Calculated properties

RPBE-D3//r2SCAN+rVV10 gives CF₄ adsorbate on the clean (110) face of rutile-structured TiO₂ (0.87 intact molecules per nm²) (remark: not checked against measurements; depends on the slab's thickness) a ΔE_ads (negative means binding) of -0.15 eV.
PBEsol (partly with r2SCAN force constants) + T-matrix and Boltzmann transport gives a germanium atom occupying a zinc lattice site in wurtzite zinc(II) oxide (defect charge +2, concentration 1e20 cm⁻³, carrier-phonon scattering not included) (remark: the same calculation in r2SCAN missed its lab check on dopants that give free carriers) a mean rate of pure mass-difference scattering of phonons by defects at 1.5 THz of 0.014 ns⁻¹, a mean rate of pure mass-difference scattering of phonons by defects at 2 THz of 0.056 ns⁻¹, a mean rate of pure mass-difference scattering of phonons by defects at 3 THz of 0.75 ns⁻¹ and a mean rate of pure mass-difference scattering of phonons by defects at 4 THz of 0.85 ns⁻¹.
transition-state theory on rev-vdW-DF2//r2SCAN+rVV10 gives (dimethylamino)trimethylsilane adsorbed on Ru(0001), with a quarter layer of O in hcp hollows (2×2) (1.01 nm² cell) (remark: not checked against measurements) an Arrhenius desorption activation energy of the intact molecule at 250 °C of 0.83 eV, a log10 of the rate coefficient for molecular desorption in s⁻¹ at 150 °C of 8.6, a log10 of the rate coefficient for molecular desorption in s⁻¹ at 250 °C of 10.6, a log10 of the rate coefficient for molecular desorption in s⁻¹ at 350 °C of 11.8 and a log10 of the rate coefficient for molecular desorption in s⁻¹ at 450 °C of 12.7.
HSE06 on r2SCAN+rVV10 geometries gives charge-compensated Al/Ge co-doped polar orthorhombic Hf₀.₅Zr₀.₅O₂ (Pca2_1) with Al on 6.25% and Ge on 3.12% of cation sites and vacancies on 1.56% of O sites (zero stress, one Zr₁₅Hf₁₄Al₂GeO₆₃ SQS supercell, coherent switching path through the t-phase) (remark: not checked against measurements; the tetragonal structure is distorted) an energy barrier for polarization reversal of 50.5 meV per formula unit.
hybrid DFT (HSE06) gives BaPtSb (P6̄m2) (relaxed using the r2SCAN functional) (remark: without dispersion, so weakly bound layers or chains may lie too far apart) a ballistic conductance per unit area across the (0001) plane of 0.146 ×10¹⁵ S/m², a ballistic conductance per unit area across the (101̄0) plane of 0.477 ×10¹⁵ S/m², a ballistic conductance per unit area across the (112̄0) plane of 0.489 ×10¹⁵ S/m² and a ballistic conductance per unit area across the (101̄1) plane of 0.395 ×10¹⁵ S/m².
r2SCAN+rVV10 gives charge-compensated Gd/Ce co-doped polar orthorhombic Hf₀.₅Zr₀.₅O₂ (Pca2_1) with Gd on 6.25% and Ce on 3.12% of cation sites and vacancies on 1.56% of O sites (0 GPa, Zr₁₅Hf₁₄Gd₂CeO₆₃ quasirandom supercell, single configuration) (remark: not checked against measurements) a lattice parameter a of 5.274 Å, a cell parameter b of 5.074 Å and a lattice constant c of 5.109 Å.
r2SCAN + Kubo-Greenwood on PBEsol geometries gives anti-site disordering in Al₅W (P6₃22) (degree of long-range order η = 0.74, 1 for perfect order, 0 for a random alloy, no lattice vibrations, isotropic average) (remark: not checked against measurements) a residual resistivity ρ_0 of 178 uOhm cm.
r2SCAN+rVV10 predicts that a w-AlN(0001) capacitor with SrO-terminated SrVO₃(001) electrodes under short-circuit boundary conditions (8 cation planes thick, cubic perovskite SrVO3 strained to fit the film, single domain, at the interface that the polarization points toward) (remark: not checked against measurements; an electrode reconstructed; an interface reacted) has a density of atomic contacts across the interface between film-side Al and electrode-side O of 6.7 per nm², a minimum distance between Al in the film and O in the electrode of 1.74 Å, an average length of interfacial contacts between Al atoms of the film and O atoms of the electrode of 1.75 Å, a density of atomic contacts across the interface between film-side Al and electrode-side Sr of 20.0 per nm², a minimum distance between Al in the film and Sr in the electrode of 3.04 Å and an average length of interfacial contacts between Al atoms of the film and Sr atoms of the electrode of 3.43 Å.
DFT (r2SCAN) predicts that a Ga atom (neighbours O at 1.82, 1.87, 1.87 and 1.89 Å; nearest metal Ga at 2.82 Å; 2.04 Å from the defect) at an O vacancy (charge +1; the missing O was bonded to 3 Ga; nearest metals Ga at 1.9 Å, Ga at 2.0 Å, Ga at 2.2 Å, Ga at 3.1 Å and Ga at 3.3 Å) in amorphous Ga₂O₃ (remark: a learned potential made the glass; this form is never the stable one in HSE06) has a spin-up minus spin-down s-electron count in the atomic PAW sphere of 0.008 electrons, an α minus β p-electron population in the atom's PAW sphere of 0.007 electrons and a d-orbital spin population in the atom's PAW sphere of 0.006 electrons.
TASK on r2SCAN geometries predicts that SiGe (F-43m) with Al on 3.7% of the Si sites (8.7×10²⁰ cm⁻³) (ordered alloy, periodic array of neutral dopants, at the undoped r2SCAN lattice, no spin-orbit coupling) (remark: the same calculation in HSE06 missed its lab check) has an optical m* (undoped host, RBA, same hole density p) of 0.301 m_0 and a bare plasma energy for the same number of holes in the rigid bands of the undoped host of 1.99 eV.
HSE06 on r2SCAN geometries predicts that an O atom (bonded to 1 In and 3 Zn; to 1 In and 4 Zn without the defect; 3.90 Å from the defect) at interstitial H (charge -1; as H on metal; nearest metals Zn at 1.6 Å, Zn at 1.9 Å, In at 2.7 Å, Zn at 2.9 Å and Zn at 2.9 Å) in amorphous In-Zn oxide (In:Zn = 1:3) (remark: such values missed their lab check; a learned potential made the glass; usually not the lowest form at this charge; includes a lasting rearrangement of the glass) has a ¹⁷O NMR quadrupolar coupling parameter C_Q of 2.87 MHz.
ωB97M-V//ωB97X-D3(BJ) predicts that the gas-phase dissociative ionization e⁻ + InCl(NMe2)2 → In(NMe2)2⁺ + Cl + 2 e⁻ (remark: not checked against measurements; a ground state's spin is unsure) has a thermodynamic threshold (T = 0 K) of 10.46 eV.
LAK on r2SCAN geometries predicts that an O atom (bonded to 3 In at 2.12 to 2.19 Å) in amorphous In₂O₃ (pristine structure from quench run 1) (remark: such values missed their lab check; a learned potential made the glass) has a ¹⁷O NMR quadrupolar coupling parameter C_Q of 3.89 MHz.
hybrid DFT (HSE06) predicts that Se on C's site in 4H-SiC (P63mc) (in its lowest form at each charge) (remark: not checked against measurements) has a relaxation volume ΔV_rel of the 0 charge state of 14.6 Å3, a slope of the defect formation energy versus biaxial strain in the (001) plane (tensile positive) for charge state 0 of -408 meV/%, a strain derivative of the defect formation energy for uniaxial stress along [100] (tensile strain positive), charge state 0, minimum over defect orientations of -175 meV/% and a rate of change of the formation energy with uniaxial-stress tensile strain along [100], q = 0, highest value over orientations of -134 meV/%.
rev-vdW-DF2//r2SCAN+rVV10 predicts that the reaction O-WF5* + H2O → O-WF4(OH)* + HF (co-reactant's ligand exchange; following O-H* + WF6 → O-WF5* + HF; the grafted W is bonded to one O and one OH of the surface) on OH-covered a-InGaZnO₄ with 6.9 OH nm⁻² (A = 1.16 nm² per surface cell) (remark: not checked against measurements; one patch of a glass that a learned potential made) has a precursor-state adsorption energy before reaction (negative = bound) of -0.83 eV, an E_rxn (separated products vs. separated reactants) of -0.01 eV, a reaction energy ΔE, separated reactants → adsorbed products (before desorption) of -0.40 eV and a desorption energy of the gaseous product of 0.38 eV.
B2GP-PLYP-D3(BJ)//ωB97X-D3(BJ) predicts that gas-phase RuH₂(CO)₄ fragmentation yielding RuH₂(CO)₃ and CO (remark: not checked against measurements) has a 0 K bond dissociation energy of 1.67 eV.